Computed values

SrCa2Zn6 (space group P6/mmm, #191) | r²SCAN | incompressibility 43 GPa
Fe5Rh6Zn (space group Immm, #71) | r²SCAN | incompressibility 212 GPa
Sc5AgIn4 (space group P4/mmm, #123) | r²SCAN | incompressibility 74 GPa
C7H7NO6Sr (space group P-1, #2) | r2SCAN+rVV10 | incompressibility 32 GPa
La5Ge2As (space group I4/mcm) | r²SCAN | incompressibility 45 GPa
Ag2ScGaSe4 (space group I-4, #82) | r2SCAN+rVV10 | incompressibility 58 GPa
Cd2Sn2SbP3 (space group C2, #5) | r2SCAN+rVV10 | incompressibility 60 GPa
SrIrCuZn (space group R3m, #160) | r²SCAN | incompressibility 73 GPa
LaMgAgAl (space group F-43m, #216) | r²SCAN | incompressibility 58 GPa
Mn5GeSi2 (space group Amm2) | r²SCAN | incompressibility 141 GPa
SnS2 (space group Fd-3m) | r²SCAN | incompressibility 45 GPa; vs lab value: SnS2 (berndtite, P-3m1): bulk modulus 29 GPa (single crystal, isothermal, linear P-V fit to 5 GPa, static compression)
MgCd7Te8 (space group F-43m, #216) | r2SCAN+rVV10 | incompressibility 42 GPa
BaZn13 (space group Fm-3c, #226) | r²SCAN | incompressibility 82 GPa
Ru2PdGa3 (space group Cmmm, #65) | r²SCAN | incompressibility 205 GPa
Cu3Ag (space group P-1, #2) | r²SCAN | incompressibility 141 GPa
HfVO4 (space group C2/m, #12) | r2SCAN+U | incompressibility 152 GPa
V2Ni3Si (space group R-3m) | r²SCAN | incompressibility 198 GPa
Sr2Ag3Al (space group Cm, #8) | r²SCAN | incompressibility 45 GPa
CsMoO2(PO4) (space group Fddd, #70) | r²SCAN | incompressibility 50 GPa
Zr5S8 (space group R-3m, #166) | r²SCAN | incompressibility 76 GPa
ScMg5Au6 (space group Immm, #71) | r²SCAN | incompressibility 94 GPa
CuGa2SeS3 (space group P1) | r²SCAN | incompressibility 40 GPa
RhCuZnGa (space group Pmmm, #47) | r²SCAN | incompressibility 168 GPa
shandite-type Rh3Pb2S2 | r²SCAN | incompressibility 96 GPa